r²SCAN-D4/SMD//B3LYP-D4 run on aqueous cleavage of the B-O bond of [B(OH)F2-OSiH3]⁻ (a cluster model of borosilicate glass) by F⁻, 3 further explicit waters, etchant at 1 mol/L, dissociative path (remark: this method missed its lab check; continuum solvation is poor at so high a charge) finished: Gibbs free energy of the reactant complex relative to the separated reactants at 25 °C = 30.7 kJ/mol, free energy of the bond-cleaved intermediate (no replacement group bound) with respect to the isolated reactants at 25 °C = 111.9 kJ/mol, G_rel of the product complex (25 °C, reference: infinitely separated reactants) = 32.9 kJ/mol
LC-ωPBE-D3(BJ)/SMD//B3LYP-D4 run on attack of HF2⁻ on Si(OH)3-C(SiH3)3 (a cluster representing SiC or SiCO) with Si–C cleavage in water, 3 further explicit waters, etchant at 1 mol/L, associative path (remark: this method missed its lab check) finished: Gibbs free energy of the reactant complex relative to the separated reactants at 25 °C = 10.8 kJ/mol, relative Gibbs energy of TS1 (Si-F formation, 25 °C, separated reactants taken as zero) = 60.8 kJ/mol, ΔG(INT1, adduct) at 25 °C relative to separated reactants = 38.7 kJ/mol, Gibbs energy of the second transition state relative to the separated reactants (Si-C breaks, 25 °C) = 102.0 kJ/mol, Gibbs free energy change at 25 °C from the separated reactants to the second intermediate, with the bond broken and a new group bonded to the central atom = 74.3 kJ/mol, G_rel of the product complex (25 °C, reference: infinitely separated reactants) = -64.1 kJ/mol
ωB97M-V/C-PCM//B3LYP-D4 run on Ga–O scission by H3PO4(aq) in a cluster model of In, Ga, Zn or Sn oxide such as IGZO or ITO (Ga(OH)2(H2O)–OZn(OH)(H2O)2), 3 further explicit waters, etchant at 1 mol/L, a path on which the metal first binds the new group (remark: this method missed its lab check; includes the metal's uptake of water; the metal may hold too few waters; forms with a further bridge, which can be much lower, were left out) finished: Gibbs free energy of the reactant complex relative to the separated reactants at 25 °C = -42.1 kJ/mol, relative Gibbs energy of TS1 (Ga-O formation, 25 °C, separated reactants taken as zero) = -5.3 kJ/mol, intermediate free energy referenced to the free reactants (bond not yet broken, entering group other than water bonded to the metal, 25 °C) = -46.0 kJ/mol, ΔG‡(TS2) with respect to the separated reactants for Ga–O bond scission at 25 °C = -7.6 kJ/mol, G_rel of the product complex (25 °C, reference: infinitely separated reactants) = -39.5 kJ/mol
LC-ωPBE-D3(BJ)/SMD//B3LYP-D4 run on the aqueous oxidation of the Si-Si bond of Si(SiH3)F2-SiH3 (a cluster model of silicon) by HOCl, 3 further explicit waters, etchant at 1 mol/L, multistep oxidation (remark: this method missed its lab check) finished: Gibbs free energy of the reactant complex relative to the separated reactants at 25 °C = 21.5 kJ/mol, Gibbs free energy change for forming the intermediate adduct from the separated reactants at 25 °C = 36.5 kJ/mol, Gibbs energy of the second transition state relative to the separated reactants (Si-O forms, Si-Si breaks and O-Cl breaks, 25 °C) = 80.7 kJ/mol, G_rel of the product complex (25 °C, reference: infinitely separated reactants) = -456.8 kJ/mol
LC-ωPBE-D3(BJ)/SMD//B3LYP-D4 run on hydrolytic cleavage of the Si–H bond in Si(SiH3)3-H (a cluster representing silicon) in liquid water, 3 further explicit waters, in pure water, associative path (remark: this method missed its lab check) finished: Gibbs free energy of the reactant complex relative to the separated reactants at 25 °C = 21.1 kJ/mol, Gibbs free energy change for forming the intermediate adduct from the separated reactants at 25 °C = 127.4 kJ/mol, relative Gibbs free energy of transition state 2 at 25 °C (Si–H bond cleavage plus 2 H transfers, separated reactants = 0) = 146.7 kJ/mol, G_rel of the product complex (25 °C, reference: infinitely separated reactants) = -17.2 kJ/mol
DLPNO-CCSD(T)/CBS//B3LYP-D4 plus ωB97M-V/SMD solvation run on aqueous-phase breaking of the Si-Br bond of SiH3-Br by the F⁻ ion, 3 further explicit waters, etchant at 1 mol/L, associative path (remark: this method missed its lab check) finished: Gibbs free energy of the reactant complex relative to the separated reactants at 25 °C = 32.3 kJ/mol, Gibbs free energy change for forming the intermediate adduct from the separated reactants at 25 °C = -36.0 kJ/mol, G_rel of the product complex (25 °C, reference: infinitely separated reactants) = -53.6 kJ/mol
LC-ωPBE-D3(BJ)/SMD//B3LYP-D4 run on wet-etch step in which aqueous F⁻ breaks the Si-C bond of the SiC or SiCO model cluster Si(OH)3-CH2SiH3, 4 further explicit waters, etchant at 1 mol/L, associative path (remark: this method missed its lab check) finished: Gibbs free energy of the reactant complex relative to the separated reactants at 25 °C = 19.3 kJ/mol, relative Gibbs energy of TS1 (Si-F formation, 25 °C, separated reactants taken as zero) = 56.9 kJ/mol, Gibbs free energy change for forming the intermediate adduct from the separated reactants at 25 °C = 43.1 kJ/mol, relative free energy of TS2 at 25 °C (Si-C cleavage and H transfer, separated reactants taken as zero) = 155.4 kJ/mol, G_rel of the product complex (25 °C, reference: infinitely separated reactants) = -53.7 kJ/mol
ωB97M-V/C-PCM//B3LYP-D4 run on the aqueous cleavage of the Si-F bond of Si(OH)3-F by water (helped by H3PO4), 3 further explicit waters, etchant at 1 mol/L, associative path (remark: this method missed its lab check) finished: Gibbs free energy of the reactant complex relative to the separated reactants at 25 °C = 9.7 kJ/mol, relative Gibbs energy of TS1 (Si-O formation, 25 °C, separated reactants taken as zero) = 59.9 kJ/mol, ΔG(INT1, adduct) at 25 °C relative to separated reactants = 52.4 kJ/mol, Gibbs energy ΔG of the 2nd intermediate (addition complex) relative to the infinitely separated reactants at 25 °C = 62.4 kJ/mol, TS3 free energy vs. free reactants (H transfer with Si-F bond rupture, 25 °C) = 79.7 kJ/mol, G_rel of the product complex (25 °C, reference: infinitely separated reactants) = 58.0 kJ/mol
ωB97M-V/C-PCM//B3LYP-D4 run on aqueous-phase Si–C bond cleavage by H2O in a SiF3-CH3 cluster model of low-k organosilicate glass, 3 further explicit waters, in pure water, associative path (remark: this method missed its lab check) finished: Gibbs free energy of the reactant complex relative to the separated reactants at 25 °C = 29.2 kJ/mol, relative Gibbs energy of TS1 (Si-O formation, 25 °C, separated reactants taken as zero) = 36.9 kJ/mol, Gibbs free energy change for forming the intermediate adduct from the separated reactants at 25 °C = 32.8 kJ/mol, ΔG(25 °C) for separated reactants → TS2 (2 H transfers accompanying Si–C cleavage) = 161.5 kJ/mol, G_rel of the product complex (25 °C, reference: infinitely separated reactants) = -43.0 kJ/mol
r²SCAN-D4/SMD//B3LYP-D4 run on Sc–O bond cleavage in Sc(OH)2(H2O)-OSc(OH)2(H2O) (a cluster model of Sc2O3) by H3PO4 in aqueous solution, 3 further explicit waters, etchant at 1 mol/L, a path on which the metal first binds the new group (remark: this method missed its lab check; includes the metal's uptake of water; the metal may hold too few waters; forms with a further bridge, which can be much lower, were left out) finished: Gibbs free energy of the reactant complex relative to the separated reactants at 25 °C = -102.2 kJ/mol, relative Gibbs energy of TS1 (Sc-O formation, 25 °C, separated reactants taken as zero) = -97.8 kJ/mol, intermediate free energy referenced to the free reactants (bond not yet broken, entering group other than water bonded to the metal, 25 °C) = -151.3 kJ/mol, ΔG‡(TS2) with respect to the separated reactants for Sc–O bond scission at 25 °C = -102.1 kJ/mol, G_rel of the product complex (25 °C, reference: infinitely separated reactants) = -108.5 kJ/mol
PBE0-D3(BJ)/SMD//B3LYP-D4 run on aqueous-phase oxidation of the germanium–silicon bond in Ge(SiH3)(OH)2-SiH3 (a model cluster for SiGe) using H2O2 as the oxidant along with HCl, 3 further explicit waters, etchant at 1 mol/L, its parts already together, multistep oxidation (remark: this method missed its lab check) finished: Gibbs free energy of the reactant complex relative to the separated reactants at 25 °C = -5.6 kJ/mol, Gibbs energy of the first transition state relative to the separated reactants (Si-O forms, Ge-Si breaks and 2 H transfers, 25 °C) = 78.5 kJ/mol, free energy of the bond-cleaved intermediate (no replacement group bound) with respect to the isolated reactants at 25 °C = 15.3 kJ/mol, Gibbs energy of the second transition state relative to the separated reactants (Ge-O forms, O-O breaks and 2 H transfers, 25 °C) = 64.9 kJ/mol, G_rel of the product complex (25 °C, reference: infinitely separated reactants) = -432.1 kJ/mol
ωB97M-V/SMD//B3LYP-D4 run on aqueous-phase Si–O bond cleavage by H2O in a Si(CH3)3-OSiH3 cluster model of low-k organosilicate glass, 3 further explicit waters, in pure water, direct path with no adduct (remark: this method missed its lab check) finished: Gibbs free energy of the reactant complex relative to the separated reactants at 25 °C = 22.3 kJ/mol, activation free energy with respect to the isolated reactants at 25 °C (Si–O scission with new Si–O bond formation and 4 H transfers) = 148.7 kJ/mol, G_rel of the product complex (25 °C, reference: infinitely separated reactants) = 32.0 kJ/mol
ωB97M-V/SMD//B3LYP-D4 run on oxidation of the Ge–Ge bond in the Ge model cluster GeH(GeH3)2-GeH3 by aqueous H2O2, 3 further explicit waters, etchant at 1 mol/L, one-step oxidation (remark: this method missed its lab check) finished: Gibbs free energy of the reactant complex relative to the separated reactants at 25 °C = 25.9 kJ/mol, G_rel of the product complex (25 °C, reference: infinitely separated reactants) = -322.6 kJ/mol
LC-ωPBE-D3(BJ)/SMD//B3LYP-D4 run on aqueous cleavage of the Sn-O bond of Sn(CH3)(OH)2-OSn(OH)2CH3 (a cluster model of a tin-oxo resist) by F⁻, 3 further explicit waters, etchant at 1 mol/L, a path on which the metal first binds the new group (remark: this method missed its lab check; includes the metal's uptake of water; the metal may hold too few waters; forms with a further bridge, which can be much lower, were left out) finished: Gibbs free energy of the reactant complex relative to the separated reactants at 25 °C = 20.1 kJ/mol, intermediate free energy referenced to the free reactants (bond not yet broken, entering group other than water bonded to the metal, 25 °C) = -24.2 kJ/mol, ΔG‡(TS2) with respect to the separated reactants for Sn–O bond scission at 25 °C = 12.1 kJ/mol, G_rel of the product complex (25 °C, reference: infinitely separated reactants) = 4.5 kJ/mol
PBE0-D3(BJ)/SMD//B3LYP-D4 run on reaction of Si(OH)3–OSi(OH)F2 (model compound for SiO2) with HF and the H3O⁺ ion that cleaves the Si–O linkage in water, 3 further explicit waters, etchant at 1 mol/L, its parts already together, associative path (remark: this method missed its lab check) finished: Gibbs free energy of the reactant complex relative to the separated reactants at 25 °C = 17.8 kJ/mol, ΔG_TS1 vs. isolated reactants (Si–F bond making plus 2 H transfers, T = 25 °C) = 59.0 kJ/mol, ΔG(INT1, adduct) at 25 °C relative to separated reactants = 14.6 kJ/mol, Gibbs energy ΔG of the 2nd intermediate (addition complex) relative to the infinitely separated reactants at 25 °C = 28.5 kJ/mol, TS3 free energy vs. free reactants (H transfer with Si-O bond rupture, 25 °C) = 38.3 kJ/mol, G_rel of the product complex (25 °C, reference: infinitely separated reactants) = 1.8 kJ/mol
r²SCAN-D4/SMD//B3LYP-D4 run on breaking of a residual Si–Cl bond in SiO2 (modeled as a Si(OSiH3)2(OH)-Cl cluster) by HF2⁻ in water, 3 further explicit waters, etchant at 1 mol/L, direct path with no adduct (remark: this method missed its lab check) finished: Gibbs free energy of the reactant complex relative to the separated reactants at 25 °C = 12.2 kJ/mol, ΔG(separated reactants → TS, 25 °C) for concerted Si–F formation and Si–Cl cleavage = 35.4 kJ/mol, G_rel of the product complex (25 °C, reference: infinitely separated reactants) = -56.2 kJ/mol